Computed values

- rhombohedral RbCrSe2 [R-3m, rhombohedral], two-up, two-down spin sequence: PBEsol calculated electronic band gap 0.99 eV
- tetragonal MgTi2Pt9 [P4/mmm, tetragonal]: EAM (force field) single-crystal elastic constant C44 60.16 GPa, VRH Poisson's ratio 0.398, vL (polycrystal) 4.036 km s⁻¹, transverse wave speed cT in a polycrystalline solid 1.661 km s⁻¹, Debye temperature ΘD from the average sound velocity 224.3 K
- monoclinic C7H8Se [P21, monoclinic]: HSE06+D3(BJ) calculated Eg (direct) 4.223 eV
- Cr4AgZnS8 [F-43m]: PBEsol (remark: without LO-TO splitting) highest-frequency Γ mode without LO–TO splitting 400 1/cm
- PtAg [R-3m]: OFR2 D(E) averaged from about 0.2 eV below to about 0.2 eV above EF 0.692 states/eV per atom, average vF 5.260 10⁵ m/s
- hexagonal Zr2S [P63/mmc, hexagonal], at 7.5 GPa: rev-vdW-DF2 D(E) averaged from about 0.2 eV below to about 0.2 eV above EF 0.424 states/eV per atom
- BaBiSbB2O7 [R3]: HSE06 calculated Eg (direct) 4.077 eV, hole effective mass (harmonic mean over directions) 1.160 m_e
- monoclinic C6H10O6 [C2, monoclinic], at 6 GPa: HSE06+D3 calculated Eg (direct) 5.770 eV, hole effective mass (harmonic mean over directions) 1.798 m_e
- NaHSe [C2/m]: HSE06+D3(BJ) (remark: doubtful: it includes the strain energy of another functional's geometry) ΔHf -0.61 eV per atom [observed: NaHSe (phase not stated): formation enthalpy -27.8 kcal/mol (298 K)]
- NbSe2 [P63/mmc]: r2SCAN+D3(BJ) cell length a 3.469 Å, cell parameter along the c axis 24.94 Å, volumetric mass density 6.410 g cm⁻³, mean nearest-neighbour (NN) spacing 2.596 Å, min. Se–1NN distance 2.596 Å, distance from Se to its farthest first-shell neighbor 2.597 Å [observed: a = 3.44, c = 25.24 Å (4H, phase reported at Nb excess x 0.05-0.17); NbSe2 (2H, P63/mmc): density 6.3 g/cm³]
- orthorhombic Ni4HfSi3 [Cmm2, orthorhombic]: PBEsol D(E) averaged from about 0.2 eV below to about 0.2 eV above EF 0.387 states/eV per atom, Hill shear modulus 36.27 GPa, VRH-averaged elastic modulus E 100.3 GPa, VRH Poisson's ratio 0.382, vL (polycrystal) 4.846 km s⁻¹, transverse wave speed cT in a polycrystalline solid 2.115 km s⁻¹
- In4NSb3 [P3m1]: r2SCAN D(E) averaged from about 0.2 eV below to about 0.2 eV above EF 0.165 states/eV per atom
- tetragonal Mg3Sn2ZnO6 [P4mm, tetragonal], at 4.5 GPa: rev-vdW-DF2 conduction-band effective mass 0.30 m_e
- MnP-type WP [Pnma]: PBEsol ΔHf -0.47 eV per atom
- orthorhombic TaTiMo5Pd [Immm, orthorhombic], lattice fixed to that of TaTiNb5Pd: MS-B86bl calculated electronic band gap 0.00 eV
- tetragonal Fe7AlN2 [P4/mmm, tetragonal]: PET-OMat-S (machine-learned potential) single-crystal elastic constant C44 46.97 GPa, VRH Poisson's ratio 0.310, vL (polycrystal) 5.603 km s⁻¹, transverse wave speed cT in a polycrystalline solid 2.938 km s⁻¹, Debye temperature ΘD from the average sound velocity 444.4 K
- rhombohedral KRhSe2 [R-3m, rhombohedral]: PBE0 calculated electronic band gap 2.29 eV
- ZrNbCN [Pmma], +1% biaxial strain in the (001) plane, other dimensions held: HISS calculated electronic band gap 0.00 eV
- trigonal NaAg2TlSe2 [P-3m1, trigonal]: PBEsol ΔHf -0.38 eV per atom
- Li8SnPbO8 [Amm2], on the lattice of Li8SnGeO8: GW (G₀W₀@r2SCAN) calculated Eg (direct) 4.262 eV
- Sc3Sb2Se [Immm]: PBEsol bulk modulus B0 77 GPa
- trigonal Hg3Zn3Se4Te2 [P3m1, trigonal], under uniaxial strain of -4.5% in the [0001] direction: r2SCAN calculated electronic band gap 0.16 eV
- cubic BeZn3Se4 [P-43m, cubic], under uniaxial strain of +3% in the [001] direction: PET-MAD-S 1.6 (machine-learned potential) atomic volume 21.4 Å³/atom
- tetragonal NbCo3Ni2 [P4/mmm, tetragonal]: MACE-MPA-0 (machine-learned potential) bulk modulus B0 202 GPa